First-principles data

| Compound | Space group | Case | Theory | Remark | Formation energy E_f [eV] |
|---|---|---|---|---|---|
| monoclinic SnCl2 | C2/m, No. 12 | neutral Sn vacancy (VSn) (5-fold site), chlorine-rich, 27 atoms/cell | SOGGA | doubtful: it includes the strain energy of another functional's geometry | -1.90 |
| rhombohedral In7NAs6 | R3m, No. 160 | neutral In vacancy (VIn) (site 2 of 7), 42-atom supercell, referenced to the pure elements | r2SCAN+D3(BJ) | doubtful: it includes the strain energy of another functional's geometry | 2.29 |
| tetragonal Ba8Sb5Te | I-4, No. 82 | neutral Ba vacancy (VBa) (site 2 of 2), 28-atom supercell, referenced to the pure elements | PBEsol | - | 3.65 |
| LuSBr | Pmmn | neutral Br-on-S antisite, 24-atom cell, from the pure elements | r2SCAN+D3(BJ) | - | 1.78 |
| hexagonal NiMg5 | P-62m, No. 189 | neutral Mg-on-Ni antisite (MgNi), nickel-rich, 36 atoms/cell | LDA | doubtful: it includes the strain energy of another functional's geometry | -0.19 |
| MnPtNi2 | P4/mmm | neutral Mn-on-Pt antisite, 32-atom cell, from the pure elements | MACE-MPA-0 (machine-learned potential) | - | 1.18 |
| TiSn2PtS8 | P2/m | neutral S-on-Sn antisite (site 1 of 2), 24-atom cell, from the pure elements | HSE06+D3(BJ) | doubtful: it includes the strain energy of another functional's geometry | 3.70 |
| trigonal NbSi4C5 | P3m1, No. 156 | neutral C vacancy (VC) (site 5 of 5), 70-atom supercell, referenced to the pure elements | MS1 | doubtful: it includes the strain energy of another functional's geometry | 4.39 |
| Zn7Se5Te2 | R3m | neutral Zn vacancy (site 7 of 7), 42-atom cell, from the pure elements | r²SCAN | - | 3.45 |
| monoclinic InNaSeTe | Cc, No. 9 | neutral Se vacancy (VSe), 32-atom supercell, referenced to the pure elements | r2SCAN+rVV10+SOC | doubtful: it includes the strain energy of another functional's geometry | 2.11 |
| tetragonal ZnAuYLa | P4mm, No. 99 | neutral Au-on-Y antisite (AuY), 32-atom supercell, referenced to the pure elements | SevenNet-0 (machine-learned potential) | - | 0.10 |
| tetragonal AlMoTa2N2 | P4/nmm, No. 129 | neutral C interstitial (C(i)), 48-atom supercell, referenced to the pure elements | PBEsol | doubtful | 1.28 |
| tetragonal Co2CuTe4 | I4_1/amd, No. 141 | neutral Te-on-Cu antisite (TeCu), 28-atom supercell, referenced to the pure elements | r²SCAN | - | 2.74 |
| SrZn3Ga | I4mm | neutral Zn vacancy (5-fold site), 25-atom cell, from the pure elements | r²SCAN | - | 1.05 |
| Sc2MoCr | P4mm | neutral Mo vacancy, 32-atom cell, from the pure elements | LDA | doubtful: it includes the strain energy of another functional's geometry | 2.99 |
| tetragonal Ga3InZn4Ca2 | P-4m2, No. 115 | neutral Zn vacancy (VZn) (site 3 of 3), 30-atom supercell, referenced to the pure elements | SG4 | doubtful: it includes the strain energy of another functional's geometry | 0.76 |